| formula | system | functional | remark | result |
|---|---|---|---|---|
| amorphous InGaZnO4 (cooled at 3 K/ps) | O atom (bonded to 1 In and 2 Ga; 2.73 Å from the defect) at an O vacancy (charge +2; the missing O was bonded to 2 In and 1 Zn; nearest metals In at 2.2 Å, Zn at 2.5 Å, Ga at 2.9 Å, In at 3.4 Å and Zn at 3.5 Å) | DFT-r2SCAN | not checked against measurements; a learned potential made the glass; without the cell's charged background, about 0.2 eV higher per unit of positive charge; with the core hole its sign may differ | initial-state O 1s binding-energy shift (relative to its element's mean in the defect-free film) 0.40 eV; initial-state O 1s binding-energy shift (relative to the same atom without the defect) 0.48 eV |
| isolated neutral Al–V atom pair | lowest electronic state found, relative to the separate atoms | scalar-relativistic Hartree-Fock | not checked against measurements | interaction energy (0.15 Å apart) 10391.5 eV; interaction energy (0.2 Å apart) 5937.6 eV; interaction energy (0.25 Å apart) 3752.0 eV; interaction energy (0.3 Å apart) 2568.5 eV; interaction energy (0.35 Å apart) 1766.8 eV; interaction energy (0.4 Å apart) 1231.3 eV |